Calculated properties

With BLYP, we obtain for monoclinic Ti6CN5 in P2/m a density of states within about 0.4 eV of the Fermi level of 0.390 states/eV per atom.
With MACE-MPA-0 (machine-learned potential), we obtain for a (100)-oriented beta-LiGaO2 surface (10.8 Å thin film) a surface energy of 1.2 J/m².
With r²SCAN+D3(BJ), we obtain for monoclinic In6Ga2Te3Se5 in Pm a lattice constant a of 7.053 Å, a lattice constant b of 4.060 Å, a lattice constant c of 17.17 Å, a density of 5.424 g/cm³, a mean distance to the nearest neighbour of 2.633 Å and a β of the conventional cell of 90.05 °.
Calculations on a (010)-oriented orthorhombic ordered Zr0.5Ti0.5Si2 surface in Amm2 (5.4 Å thin film) with r2SCAN meta-GGA yield a density of states within about 0.2 eV of the Fermi level of 0.747 states/eV per atom.